r²SCAN+rVV10 run on Sb3AsS6 (space group Cmc21) finished: energy above hull (E_hull) = 102 meV per atom, cohesive energy E_c = 3.17 eV atom⁻¹, mass per unit volume = 3.89 g cm⁻³, formation energy with SOC = -0.174 eV atom⁻¹